Calculated properties

Within r2SCAN+U, Sr5Fe3W2O15 [No. 87] is found to have a relative change in magnetic moment per unit volumetric strain, (dM/M)/(dV/V) of -0.09 and a modulus of hydrostatic compression of 156 GPa.
Ag2Cr2RhS6 [C2/m] was studied in DFT-r2SCAN, where its relative change in magnetic moment per unit volumetric strain, (dM/M)/(dV/V) equals 0.47 and its modulus of hydrostatic compression equals 51.8 GPa.